Simulation summary

Mg2PdAu4Zn (P4/mmm), Ga substituting for Au, 1 in 16; PET-OMAD-S (machine-learned potential); substitution energy E_sub 0.1 eV
Zr4TiIn3 (I4/mmm), (100) surface, 6.5 Å film; HSE03 (remark: doubtful: it includes the strain energy of another functional's geometry); E_surf 1.5 J/m2
IrPt3Ni3 (R-3), (0001) surface, 8.6 Å film; LDA; net magnetization 0.3 μ_B/atom
TaWSiC3 (Cm); r²SCAN; calculated band-gap energy 0.0 eV
Ir3Co4 (P-1), (001) facet, thickness t = 11.6 Å; HSE06 (remark: doubtful: the cells may be in different spin or electronic states, so their differences needn't come from the stated change); spin polarization near the Fermi level -17.10 %; largest local magnetic moment (spin contribution) 2.346 Bohr magnetons
rocksalt aluminium nitride, zinc substituting for aluminum, 1/16 substitution; r²SCAN (remark: doubtful); substitution energy E_sub 4.9 eV
NaPd3Si2 (Imm2), neutral sodium-site vacancy (site 1 of 2), supercell size: 36 atoms; r²SCAN; average outward displacement of the defect's nearest neighbors -0.005 Å; largest host-atom relaxation distance 0.045 Å
CaMg2La (Fm-3m), Ti substituting for Ca, 1 in 8; SevenNet-0 (machine-learned potential); substitution energy E_sub 1.0 eV
AlB2N2P (I-4m2), (100) facet, thickness t = 7.4 Å; LDA; valence band maximum below the vacuum level 4.7 eV
Ca2Al2O5 (Ima2), Co substituting for Al (4-fold site), 1 in 8; HSE06; calculated largest energy gap near the Fermi level 3.077 eV; calculated energy gap between occupied and unoccupied states 3.077 eV; total magnetization of the cell 4 Bohr magnetons; largest local magnetic moment (spin contribution) 2.953 Bohr magnetons
Sc3NiGa3Si2 (P31m), neutral gallium-on-silicon antisite defect, supercell size: 27 atoms; r²SCAN; density of electronic states g(E) within roughly 0.4 eV on either side of the Fermi level 0.405 states/eV per atom
Mg3Sc3CuGe2 (P-62m); vdW-DF3-opt2 (remark: doubtful: it includes the strain energy of another functional's geometry); E_f -0.5 eV atom⁻¹
MgCdHgS3 (Imm2); HSE06; conduction-band effective mass 0.18 m₀
YZr3 (P6_3/mmc), (0001) facet, thickness t = 10.4 Å; mBEEF; calculated band-gap energy 0.0 eV
YCoC (P4_2/mmc), oxygen substituting for carbon, 1/8 substitution; HSE06 (remark: doubtful); total magnetization of the cell 13.75 Bohr magnetons
FeSeS (P2_1/c); r²SCAN; a-axis lattice constant 5.784 Å; unit-cell parameter b 5.581 Å; cell length c 5.777 Å
Tl4ZrTe4 (P-1); r²SCAN; volume 35 Å3/atom
BaNi2Si (P6_3/mmc), (11-20) facet, thickness t = 10.0 Å; HSE12 (remark: doubtful: it includes the strain energy of another functional's geometry); E_surf 1.0 J/m2
TaNbCrFe (P4mm); PET-OMat-S (machine-learned potential); volume 15 Å3/atom
La5Ru2Ga (Fmmm), calcium substituting for lanthanum (site 1 of 3), 1/20 substitution; PBEsol; substitution energy E_sub 0.4 eV
Ag4B4TeSSe6 (P1); TPSS (remark: doubtful); hole effective mass mh* harmonically averaged over directions 0.363 m₀
SrCu2SnSb2 (P-3m1), neutral antimony-site vacancy, 24-atom simulation cell, with respect to the elemental phases; PBEsol; energy of formation 2.2 eV
TiRu2Si, (110) film, about 15 Å thick, with Pb for the outermost Si; vdW-DF3-opt2; workfunction 4.4 eV
CsSnGaF6 (P1); DD-r2SCANH; calculated largest energy gap near the Fermi level 7.791 eV; calculated energy gap between occupied and unoccupied states 7.791 eV
PtSeS (P3m1); HSE06+D3(BJ); calculated band-gap energy 0.4 eV
Mg3AgCu2 (P4/mmm), (110) facet, thickness t = 6.6 Å; LDA (remark: doubtful); density of electronic states g(E) within roughly 0.2 eV on either side of the Fermi level 0.452 states/eV per atom
Y9Al3N2 (P-3m1), neutral native nitrogen interstitial, 28-atom simulation cell, with respect to the elemental phases; r²SCAN; energy of formation -5.0 eV
TaMoN (Cm), (010) facet, thickness t = 7.3 Å; LDA; workfunction 4.2 eV
K2NaGaI4 (P2/m), neutral gallium-on-iodine antisite defect (next to 2 Ga, 3 K and 1 Na), 32-atom simulation cell, with respect to the elemental phases; AM05 (remark: doubtful: it includes the strain energy of another functional's geometry); energy of formation 4.2 eV
TaCo6Al (P-6m2), neutral aluminum-on-cobalt antisite defect (site 2 of 2), 24-atom simulation cell, with respect to the elemental phases; HSE06 (remark: doubtful: it includes the strain energy of another functional's geometry); energy of formation -0.2 eV
BaCuCrAs2 (I-4m2), (100) facet, thickness t = 8.1 Å; PBEsol; net magnetization 0.6 μ_B/atom
MgIrAgIn (F-43m), (110) facet, thickness t = 9.1 Å; r²SCAN; E_surf 1.1 J/m2